[r2SCAN+rVV10] silicon-doped ZrO2 in the polar Pca2_1 phase, Si on 6.25% of cation sites, film constrained in plane to the (111) net of the polar phase, biaxially strained by +1%, own lowest-energy orientation, alloy modeled by one Zr30Si2O64 SQS (remark: the best-oriented polar phase is strongly distorted): mean Si charge state from Bader partitioning, positive for electron loss = 3.30 e, mean Zr charge state from Bader partitioning, positive for electron loss = 2.69 e, mean O charge state from Bader partitioning, positive for electron loss = -1.36 e
[r2SCAN+rVV10] silicon-doped HfO2 in the polar Pca2_1 phase, Si on 6.25% of cation sites, film constrained in plane to the (001) net of the polar phase, biaxially strained by -1%, own lowest-energy orientation, alloy modeled by one Hf30Si2O64 SQS: mean Si charge state from Bader partitioning, positive for electron loss = 3.30 e, mean Hf charge state from Bader partitioning, positive for electron loss = 2.73 e, mean O charge state from Bader partitioning, positive for electron loss = -1.38 e